Calculated properties

According to r2SCAN with HSE06's shift, amorphous As40Ge29S13Te18 (remark: a learned potential made the glass) has a n(1550 nm) of 4.158.

At the r2SCAN with HSE06's shift level, amorphous As31Sb15Se54 (remark: a learned potential made the glass) shows a n(1550 nm) of 3.124.

According to r2SCAN with HSE06's shift, amorphous As34S66 (remark: a learned potential made the glass) has a n(1550 nm) of 2.396.

According to r2SCAN with HSE06's shift, amorphous Ge23In12S65 (remark: a learned potential made the glass) has a n(1550 nm) of 2.199.

At the r2SCAN with HSE06's shift level, amorphous Se59Si41 (remark: a learned potential made the glass) shows a n(1550 nm) of 2.240.

According to r2SCAN with HSE06's shift, amorphous Ge29Se52Si19 (remark: a learned potential made the glass) has a n(1550 nm) of 2.898.

At the r2SCAN with HSE06's shift level, amorphous Ag24Sb13Si10Se53 (remark: a learned potential made the glass) shows a n(1550 nm) of 3.056.

At the r2SCAN with HSE06's shift level, amorphous As28Se36Si36 (remark: a learned potential made the glass) shows a n(1550 nm) of 2.752.

According to r2SCAN with HSE06's shift, amorphous Si36Sb10Se40S14 (remark: a learned potential made the glass) has a n(1550 nm) of 2.436.

At the r2SCAN with HSE06's shift level, amorphous As37S63 (remark: a learned potential made the glass) shows a n(1550 nm) of 2.422.

At the r2SCAN with HSE06's shift level, amorphous As20In8Se46Te26 (remark: a learned potential made the glass) shows a n(1550 nm) of 3.079.

According to r2SCAN with HSE06's shift, amorphous Sb14Ge12Ga8Te66 (remark: a learned potential made the glass) has a n(1550 nm) of 4.501.